crystal  space group  case  method  remark  substitutional energy [eV]
Ga2InN3  R3  As substituting for N (site 1 of 4), 1 in 12  DFT (LDA)  doubtful: it includes the strain energy of another functional's geometry  1.76
In3GaGeTe5  C2  As substituting for Te (AsTe) (site 5 of 5), substituted fraction x = 1/15  PET-MAD-S 1.6 (machine-learned potential)  -  0.45
Cu2NiSnSe4  I-4  Al substituting for Sn, 1 in 4  DFT (PBEsol)  -  -0.92
Te  C2  Sb substituting for Te (site 2 of 2), under +1.5% of biaxial strain in the (11-20) plane, 1 in 24  PBE+D3(BJ)  -  0.12
BiSb3Se3Te3  Cm  As substituting for Se (AsSe) (site 2 of 3), substituted fraction x = 1/9  r2SCAN+D3(BJ)  doubtful: it includes the strain energy of another functional's geometry  1.04
SrH4O3  Pmc21  Y substituting for Sr, 1 in 4  DFT (LDA)  -  1.03
GaAl2Sb3  P3m1  Sn substituting for Al (SnAl) (site 1 of 2), substituted fraction x = 1/8  DFT (r2SCAN)  -  1.22
Hf3ZrS5Se3  Pm  I substituting for S (IS) (site 3 of 5), substituted fraction x = 1/10  MACE-MPA-0+D3(BJ) (machine-learned potential)  -  0.51
HfTi2N3  I4/mmm  O substituting for N (next to 4 Hf and 2 Ti), 1 in 15  SevenNet-0 (machine-learned potential)  -  -1.38
Zr2CN  R-3m  Nb substituting for Zr (NbZr), substituted fraction x = 1/14  DFT (PBEsol)  -  1.06
cubic scandium nitride  -  O substituting for N (ON), substituted fraction x = 1/16  DFT (PBEsol)  -  -3.14
CdZnTe2  P3m1  Bi substituting for Cd, 1 in 9  PET-OMat-S (machine-learned potential)  -  1.56
B2 IrAl  Pm-3m  Ga substituting for Al, 1 in 16  DFT (PBEsol)  -  1.11
beta-tin nitride  -  O substituting for N (ON) (site 2 of 2), substituted fraction x = 1/16  DFT (PBEsol)  -  -2.37
LiBiPb2O6  R3  Zr substituting for Pb (ZrPb) (site 2 of 2), substituted fraction x = 1/6  SevenNet-0 (machine-learned potential)  -  -7.07
MgIn2HfO6  P-3m1  Sb substituting for Mg (SbMg), substituted fraction x = 1/4  PET-OMat-S (machine-learned potential)  -  2.73